lithium niobite (LiNbO2) (R3m, rhombohedral); DFT (r2SCAN); average phonon frequency of the Li atoms 334 cm⁻¹; average phonon frequency of the Nb atoms 293 cm⁻¹; average phonon frequency of the O atoms 466 cm⁻¹
PdFe2MgO6 (R3, rhombohedral); r²SCAN+U; average phonon frequency of the Mg atoms 335 cm⁻¹; average phonon frequency of the Fe atoms 245 cm⁻¹; average phonon frequency of the Pd atoms 263 cm⁻¹; average phonon frequency of the O atoms 452 cm⁻¹
Ga3Ca3SbSi2O14 (P321, trigonal); DFT (r2SCAN); average phonon frequency of the Ca atoms 187 cm⁻¹; average phonon frequency of the Ga atoms 252 cm⁻¹; average phonon frequency of the Sb atoms 246 cm⁻¹; average phonon frequency of the Si atoms 588 cm⁻¹; average phonon frequency of the O atoms 481 cm⁻¹
Tc2Th (P6_3/mmc, hexagonal); DFT (r2SCAN); average phonon frequency of the Th atoms 90 cm⁻¹; average phonon frequency of the Tc atoms 148 cm⁻¹
TbSeO3Cl (Pnma, orthorhombic); DFT (r2SCAN); average phonon frequency of the Tb atoms 133 cm⁻¹; average phonon frequency of the Se atoms 258 cm⁻¹; average phonon frequency of the Cl atoms 143 cm⁻¹; average phonon frequency of the O atoms 429 cm⁻¹
Y2CaS4 (Pnma, orthorhombic); DFT (r2SCAN); average phonon frequency of the Ca atoms 160 cm⁻¹; average phonon frequency of the Y atoms 148 cm⁻¹; average phonon frequency of the S atoms 226 cm⁻¹
MgTe2O5 (Pbcn); DFT (r2SCAN); average phonon frequency of the Mg atoms 301 cm⁻¹; average phonon frequency of the Te atoms 182 cm⁻¹; average phonon frequency of the O atoms 409 cm⁻¹
K2NaGaAs2 (Ibam); r²SCAN+rVV10; average phonon frequency of the K atoms 106 cm⁻¹; average phonon frequency of the Na atoms 180 cm⁻¹; average phonon frequency of the Ga atoms 154 cm⁻¹; average phonon frequency of the As atoms 133 cm⁻¹